| crystal | space group | case | method | remark | result | measured |
|---|---|---|---|---|---|---|
| CaMg2Se3 | Immm | - | PBEsol | - | volumetric mass density 4.115 g/cm^3; nearest-neighbor distance averaged over all atoms 2.730 angstrom; cell length a 3.937 angstrom; lattice parameter b 5.645 angstrom; lattice parameter c 11.82 angstrom; mean Se-site bond distance (CN = 6) 2.799 angstrom | - |
| In3AlAs3Bi | R3m | - | r2SCAN | - | volumetric mass density 5.705 g/cm^3; nearest-neighbor distance averaged over all atoms 2.641 angstrom; cell length a 4.342 angstrom; lattice parameter c 43.07 angstrom; mean Bi-site bond distance (CN = 4) 2.788 angstrom | - |
| MgPdCuGa | F-43m | - | r2SCAN | - | volumetric mass density 7.610 g/cm^3; nearest-neighbor distance averaged over all atoms 2.655 angstrom; cell length a 6.131 angstrom; mean Ga-site bond distance (CN = 8) 2.655 angstrom | - |
| InNbO4 | F-43m | - | r2SCAN | - | volumetric mass density 2.556 g/cm^3; nearest-neighbor distance averaged over all atoms 1.866 angstrom; cell length a 8.904 angstrom; mean In-site bond distance (CN = 4) 2.020 angstrom | - |
| WNbGeSi3 | Cm | - | r2SCAN | - | volumetric mass density 8.335 g/cm^3; nearest-neighbor distance averaged over all atoms 2.640 angstrom; cell length a 8.689 angstrom; lattice parameter b 3.271 angstrom; lattice parameter c 6.552 angstrom; angle β between the conventional lattice vectors a and c 111.9 ° | - |
| SrNiSnN | P4/nmm | - | r2SCAN | - | volumetric mass density 6.291 g/cm^3; nearest-neighbor distance averaged over all atoms 2.289 angstrom; cell length a 3.839 angstrom; lattice parameter c 9.994 angstrom; d_avg (Sn site to first-shell neighbours) 2.043 angstrom | - |
| Pd2Al | I4/mmm | - | r2SCAN | - | volumetric mass density 9.260 g/cm^3; nearest-neighbor distance averaged over all atoms 2.560 angstrom; cell length a 2.931 angstrom; lattice parameter c 10.02 angstrom; mean Pd-site bond distance (CN = 13) 2.807 angstrom | Pd2Al (Pnma): density 9.339 g/cm³ (X-ray) |
| ZrNbAl4 | F-43m | -0.5% biaxial strain in the (001) plane | r2SCAN | - | volumetric mass density 4.897 g/cm^3; nearest-neighbor distance averaged over all atoms 2.739 angstrom; distance from niobium to the closest atom in its first coordination shell 3.039 angstrom; distance from niobium to the furthest atom in its first coordination sphere 3.180 angstrom; strain along the (001) plane normal 0.228 % | - |
| RaMgPH | P3m1 | - | HSE06 | - | volumetric mass density 5.176 g/cm^3; nearest-neighbor distance averaged over all atoms 2.267 angstrom; cell length a 4.461 angstrom; lattice parameter c 5.255 angstrom; mean P-site bond distance (CN = 3) 2.606 angstrom | - |
| Rh2Ge | P-62m | - | r2SCAN | - | volumetric mass density 10.74 g/cm^3; nearest-neighbor distance averaged over all atoms 2.434 angstrom; cell length a 6.274 angstrom; lattice parameter c 3.787 angstrom; d_avg (Rh site to first-shell neighbours) 2.691 angstrom | Rh2Ge (Pnma): density 11.4 g/cm³ (experimental, not X-ray) |
| Ca2CdSe2F2 | P-4m2 | - | r2SCAN | - | volumetric mass density 4.618 g/cm^3; nearest-neighbor distance averaged over all atoms 2.478 angstrom; cell length a 3.901 angstrom; lattice parameter c 9.182 angstrom; mean Ca-site bond distance (CN = 4) 2.342 angstrom | - |
| Li2NaTa3O9 | P-3m1 | - | HSE06 | - | volumetric mass density 6.556 g/cm^3; nearest-neighbor distance averaged over all atoms 2.031 angstrom; cell length a 5.530 angstrom; lattice parameter c 6.922 angstrom; mean Li-site bond distance (CN = 12) 2.741 angstrom | - |
| InGaAl2P4 | Amm2 | - | r2SCAN | - | volumetric mass density 3.475 g/cm^3; nearest-neighbor distance averaged over all atoms 2.384 angstrom; cell length a 3.945 angstrom; lattice parameter b 7.899 angstrom; lattice parameter c 11.12 angstrom; mean P-site bond distance (CN = 4) 2.415 angstrom | - |
| Pt2CuGa | Fm-3m | - | r2SCAN | - | volumetric mass density 15.60 g/cm^3; nearest-neighbor distance averaged over all atoms 2.626 angstrom; cell length a 6.064 angstrom; mean Ga-site bond distance (CN = 8) 2.626 angstrom | - |
| Mn4RhAu3 | I4/mmm | - | PBEsol | not the ground state | volumetric mass density 12.59 g/cm^3; nearest-neighbor distance averaged over all atoms 2.718 angstrom; cell length a 5.833 angstrom; lattice parameter c 7.085 angstrom; mean Mn-site bond distance (CN = 12) 2.784 angstrom | - |
| SrCa3O4 | P-43m | - | r2SCAN | - | volumetric mass density 3.025 g/cm^3; nearest-neighbor distance averaged over all atoms 2.283 angstrom; cell length a 5.304 angstrom; average nearest-neighbor distance around Ca (CN = 4) 2.269 angstrom; average nearest-neighbor distance around Sr (CN = 4) 2.385 angstrom | - |